First-principles data

With TASK on r2SCAN geometries, we obtain for 3C-SiC (F-43m) with P on 3.7% of the Si sites (1.8×10²¹ cm⁻³) (periodic array of neutral dopants, at the undoped r2SCAN lattice, no spin-orbit coupling) (remark: the same calculation in HSE06 missed its lab check) a calculated bandgap shift of the undoped host with the same number of added electrons and a uniform compensating background of -0.053 eV, an optical effective mass of the undoped host with the same number of electrons added in a jellium background of 0.354 m_0 and a bare plasma energy of the jellium-doped host at the same electron density of 2.64 eV.
Calculations on a C atom (in CO; bonded to O, and to 3 Pt of the surface) of the adsorbed product of the step Mo(CO)6 → Mo(CO)5* + CO* on clean (111) surface of platinum (adsorbate coverage of 0.94 per nm²) with r2SCAN on r2SCAN+rVV10 geometries (remark: the program warned about the relaxation's electronic state; the product may have lower forms) yield a ground-state partial charge on C from Bader analysis of 0.90 e, a net Bader charge of the core-ionized carbon atom, core-hole charge included of 0.15 e and a ΔN_Bader of the adsorbate (core-hole state minus ground state, overestimates charge transfer) of 1.19.
Calculations on the gas-phase dissociative electron attachment e⁻ + SnMe3(CF3) → SnMe2(CF3)⁻ + CH3 with PBE0-D3(BJ)//ωB97X-D3(BJ) (remark: not checked against measurements) yield a thermochemical threshold Eth(0 K) of 0.69 eV.
With LAK + a wind-force scattering model, we obtain for the jump of one solute Rh atom into a neighboring Cu vacancy in Cu in Fm-3m (2.53 Å jump with fractional vector 0, 0.5, 0.5) (remark: the same calculation in r2SCAN missed its lab check) an electron-wind coefficient K = Z*_wind ρ for current along the jump (negative for a push along the electron flow) of -342 micro-ohm cm.
With DD-PBE0 on HSE06 geometries, we obtain for Al on Ga's site next to interstitial F in InGaZnO4 in P2/m (Ga and Zn ordered in rows, charge 0, spin 1/2, about C1 symmetry, nucleus: Ga with 5 O at 1.87 to 2.14 Å, 3.44 Å from the atom with the most spin) a nuclear quadrupole coupling constant (NQCC) of gallium-69 of 6.83 MHz and a spin density integrated over the atom's Voronoi cell of -0.001 electrons.
Calculations on the reaction N-H* + BCl3 → N-BCl2* + HCl on a-Si3N4 with an areal density of 4.3 per nm² for NH2 and 4.3 per nm² for NH (slab cell with a surface area of 1.16 nm²) with ωB97M-V//r2SCAN+rVV10 (remark: not checked against measurements; its edge-sharing tetrahedra may be unusually reactive; one patch of a glass that a learned potential made; the slab has a lower form) yield a reaction energy between isolated reactants and isolated products of -0.68 eV.
With transition-state theory on r2SCAN+rVV10, we obtain for the reaction Si-O + HF → Si-F + H-O of one molecule with one Si-O bond in amorphous MgSiO3 (at one 1.7 Å bond picked as typical, with the attacked Si bonded to 4 O, and the leaving O to 2 Si and 1 Mg at angles of 110° and 111° to the bond) (remark: not checked against measurements; a learned potential made the glass; other bonds change too; may be several orders of magnitude too high; the search is unsure in glasses with a metal; rough, as the saddle's unstable mode wasn't resolved; no tunnelling or back reaction) a log10 of the reaction rate constant k in s⁻¹ at 25 °C, starting from the molecular precursor state beside the bond of 10.0 and a log10(r/s⁻¹) for the per-bond rate r at 25 °C and an equilibrium gas pressure of 1 bar of -18.9.
With r2SCAN with semicore states, we obtain for an O atom (bonded to 4 In at 2.04 to 2.29 Å) in amorphous form of In2O3 (defect-free, melt-quenched sample 1) (remark: such values missed their lab check; a learned potential made the glass) a NQCC C_Q for ¹⁷O of -3.86 MHz.
With PBEsol, we obtain for Dy-doped polar orthorhombic Hf0.5Zr0.5O2 (Pca2₁) with Dy on 12.5% of cation sites and charge-compensating vacancies on 3.12% of O sites (fully relaxed, one Hf14Zr14Dy4O62 special quasirandom structure (SQS), single-domain, x_1 along the long axis and x_3 along P, with P referenced to fluorite) (remark: not checked against measurements) a stiffness tensor element c11 of 320 GPa, a stiffness tensor element c22 of 366 GPa, a stiffness tensor element c33 of 369 GPa, a stiffness tensor element c23 of 130 GPa, a stiffness tensor element c13 of 114 GPa and a stiffness tensor element c12 of 141 GPa.
Calculations on the decomposition of adsorbed AlH(N(CH3)3) into adsorbed Al(N(CH3)3) and an adsorbed H atom on Ru(0001) with r2SCAN+rVV10//rev-vdW-DF2 (remark: the same calculation in rev-vdW-DF2 missed its lab check) yield a barrier height from the adsorbed reactant to the transition state of 0.09 eV.
With B2GP-PLYP-D3(BJ)//ωB97X-D3(BJ), we obtain for the gas-phase dissociative electron attachment e⁻ + InMe3(CO) → InMe2(CO)⁻ + CH3 (remark: not checked against measurements) a thermochemical threshold Eth(0 K) of 1.49 eV.
With DD-PBE0 on HSE06 geometries, we obtain for the (F_O + H_i) complex in sinoite (Si2N2O) (net charge -1, electron spin 1/2, roughly Cs local symmetry) (remark: this charge is never the stable one) a net spin magnetization summed over all F sites of 0.07 electrons, a net spin magnetization summed over all H sites of 0.19 electrons, a net spin magnetization summed over all N sites of 0.16 electrons, a net spin magnetization summed over all O sites of 0.04 electrons and a net spin magnetization summed over all Si sites of 0.53 electrons.
Calculations on interstitial W in 4H-SiC in P63mc (4H polytype, charge +1, spin 1/2, about C3v symmetry, nucleus: C with 4 Si at 1.82 to 2.05 Å and 1 W at 2.19 Å, 2.19 Å from the atom with the most spin, mean of 3 alike) with HSE06 yield a principal ¹³C hyperfine coupling constant of smallest magnitude of -4.84 MHz, an intermediate-magnitude principal value of the ¹³C hyperfine tensor of -5.86 MHz, a ¹³C hyperfine principal value Azz (largest in magnitude) of 11.0 MHz and a core contribution to A_iso(¹³C) of -5.96 MHz.
Calculations on threefold-coordinated Si with back bonds to one Ge, one O and one Si near the interface of HfO2/SiO2 on Si-strained Si0.5Ge0.5(001) (0.6 Å into the Si0.5Ge0.5 from interface 1, its upper (001) face against SiO2) with HSE06 (remark: one site in one model; one charge is only metastable; this method failed its lab check on Si and SiC) yield a Fermi level position above the Si0.5Ge0.5 VBM where the stable charge state changes between +1 and 0 of -0.01 eV, a trap depth below the Si0.5Ge0.5 conduction band edge, +1/0 transition of 0.75 eV, a thermodynamic transition level ε(+1/0) relative to the valence band maximum of amorphous SiO2 of 4.48 eV, a (+1/0) charge transition level below the CBM of amorphous SiO2 of 2.99 eV, a thermodynamic transition level ε(+1/0) relative to the valence band maximum of amorphous HfO2 of 3.70 eV and a (+1/0) charge transition level below the CBM of amorphous HfO2 of 1.86 eV.
Calculations on an In atom (neighbours O at 2.07, 2.09, 2.13, 2.21 and 2.39 Å; nearest metal In at 3.27 Å; 2.24 Å from the defect) at an O vacancy (charge +1; the missing O was bonded to 4 In; nearest metals In at 1.7 Å, In at 2.2 Å, In at 2.3 Å, In at 2.4 Å and Zn at 3.7 Å) in amorphous oxide with a metal composition of In:Ga:Zn = 5:1:6 with HSE06 on r2SCAN geometries (remark: a learned potential made the glass; it may ionize in a larger cell; this form is never the stable one in HSE06) yield a s-orbital spin population in the atom's PAW sphere of 0.016 electrons, a p-electron spin moment of the atom within its PAW sphere of 0.004 electrons and a d component of the site-projected spin magnetisation (PAW sphere) of 0.002 electrons.
Calculations on an MFM capacitor at 0 V (ferroelectric: Pca21 Hf0.5Zr0.5O2 (001), both electrodes: Si-terminated CoSi2 (001)) (single-domain ordered alloy with 12 cation layers, abrupt contacts to fluorite-type CoSi2 strained to the film's lattice, zero of polarization at cubic fluorite) with PBEsol on r2SCAN+rVV10 geometries (remark: not checked against measurements; the electrode is strained by up to 5.1%) yield an electric field across the film thickness (negative when opposing the polarisation) of 0.0 MV/cm.